Calculated properties

chalcopyrite CuBSe₂ [#122]
functional: DD-RSH-CAM
theoretical widest DOS gap near the Fermi level EF: 2.636 eV
theoretical energy gap between occupied and unoccupied states: 2.636 eV

tetragonal ordered BaZr₀.₅Ti₀.₅N₂ [#99], neutral antisite zirconium on the barium sublattice (14-fold site), 32-atom cell
functional: HSE06
theoretical widest DOS gap near the Fermi level EF: 1.676 eV
theoretical energy gap between occupied and unoccupied states: 0.000 eV

chalcopyrite-type zinc silicon phosphide
functional: DD-r²SCANH
theoretical widest DOS gap near the Fermi level EF: 2.099 eV
theoretical energy gap between occupied and unoccupied states: 2.099 eV
experiment: band gap = 2.15 eV (chalcopyrite, single crystal, 77 K, pseudodirect, lowest of three valence bands, polarized optical absorption)

monoclinic In₃YLa₂Te₆ [#12]
functional: HSE06
theoretical widest DOS gap near the Fermi level EF: 0.652 eV
theoretical energy gap between occupied and unoccupied states: 0.652 eV

orthorhombic ordered AlP₀.₅As₀.₂₅Sb₀.₂₅ [#38], neutral antisite arsenic on the antimony sublattice, 48-atom cell
functional: HSE06
theoretical widest DOS gap near the Fermi level EF: 1.253 eV
theoretical energy gap between occupied and unoccupied states: 1.253 eV

rock-salt CaO [Fm-3m], Ru substituting for Ca, 1 in 16
functional: HSE06
theoretical widest DOS gap near the Fermi level EF: 3.712 eV
theoretical energy gap between occupied and unoccupied states: 3.712 eV
experiment: undoped CaO (NaCl type, Fm-3m): band gap = 7.0 eV (approximate value)

Al7P6As [R3m]
functional: HSE06
theoretical widest DOS gap near the Fermi level EF: 1.974 eV
theoretical energy gap between occupied and unoccupied states: 1.974 eV

BiSbSeTe₂, two-dimensional crystal
functional: HSE12s
theoretical widest DOS gap near the Fermi level EF: 1.119 eV
theoretical energy gap between occupied and unoccupied states: 1.119 eV